Computed values

Within r2SCAN+D3(BJ), ScHI$_{2}$ [R3m] (+4.5% shear, axes [1-100] and [0001]) is found to have a m$_{h}$* (harmonic average over directions) of 0.935 m₀, an E$_{strained}$ − E$_{unstrained}$ of 1.242 meV atom⁻¹ and a shear stress τ of 0.397 GPa.